C vacancy close to the SiO₂/4H-SiC interface, SiO₂ covering both polar faces of the 4H-SiC, interface 1: SiO₂ on Si-face 4H-SiC(0001), depth in SiC: 6.4 Å, nearest neighbors of site: 4 Si by r²SCAN (remark: one site in one model; the same calculation in HSE06 missed its lab check) → disproportionation energy U_eff for 2 D^q → D^(q+1) + D^(q−1), q = +1 0.22 eV, disproportionation energy U_eff for 2 D^q → D^(q+1) + D^(q−1), q = 0 0.88 eV, disproportionation energy U_eff for 2 D^q → D^(q+1) + D^(q−1), q = -1 0.14 eV
N on O's site in amorphous InGaZnO4 (cooled at 3 K/ps), at an O site originally bonded to Zn at 1.99 Å, In at 2.03 Å, In at 2.05 Å by HSE06 (remark: a learned potential made the glass; not checked against measurements, and a related check on crystals missed; a single hole may be bound too weakly; one site in one model) → effective electron–electron correlation energy U 0.28 eV
single O₂ molecule in an interstitial position in amorphous 1:2 In-Ga oxide, void-adjacent site where it sits as triplet O₂ in charge state 0, neither O bonded to a metal by r²SCAN (remark: a learned potential made the glass; not checked against measurements, and a related check on crystals missed; one site in one model) → effective electron–electron correlation energy U 0.67 eV
N on O's site in amorphous Ga-Zn oxide (Ga:Zn = 1:2), at an O site originally bonded to Zn at 1.95 Å, Zn at 1.97 Å, Zn at 2.00 Å, Zn at 2.02 Å by HISS (remark: a learned potential made the glass; not checked against measurements, and a related check on crystals missed; a single hole may be bound too weakly; one site in one model) → effective electron–electron correlation energy U 0.84 eV
interstitial O in amorphous In-Ga oxide (In:Ga = 2:1), at a site where it rests at charge 0 as a peroxide ion, with O bonded to Ga at 1.88 Å, In at 2.39 Å, and O bonded to Ga at 1.90 Å, In at 2.23 Å by HSE06 (relaxed in HSE06) (remark: a learned potential made the glass; not checked against measurements, and a related check on crystals missed; one site in one model; a lower form of another sort isn't counted) → effective electron–electron correlation energy U -1.22 eV
vacant N site near the boundary between SiO₂ and GaN(11̄00), 6.2 Å inside the GaN layer from interface no. 2, 4-fold Ga coordination by r²SCAN (remark: one site in one model; the same calculation in HSE06 missed its lab check) → disproportionation energy U_eff for 2 D^q → D^(q+1) + D^(q−1), q = +2 0.00 eV, disproportionation energy U_eff for 2 D^q → D^(q+1) + D^(q−1), q = +1 2.52 eV, disproportionation energy U_eff for 2 D^q → D^(q+1) + D^(q−1), q = 0 0.21 eV
peroxy linkage formed by self-trapped holes (charge state +2) in an amorphous oxide of In and Zn in the atomic ratio 2:1, on atoms within a few Å of an O site at the top of the valence band, originally bonded to Zn at 1.91 Å, Zn at 2.13 Å, In at 2.14 Å, In at 2.18 Å by HSE06 (remark: a learned potential made the glass; not checked against measurements, and a related check on crystals missed; a single hole may be bound too weakly; one site in one model; includes a lasting rearrangement of the glass) → effective electron–electron correlation energy U -0.85 eV
an O vacancy near the interface of Al2O3 on Al0.25Ga0.75N(0001), 1.1 Å into the amorphous Al2O3 from interface 2, the N face, (000-1), of Al0.25Ga0.75N against Al2O3, at a site bonded to 3 Al by HSE06 (remark: one site in one model; the defect moves or rebonds away from this site; not converged with the cell's size; this method missed its lab check) → disproportionation energy U_eff for 2 D^q → D^(q+1) + D^(q−1), q = -1 0.34 eV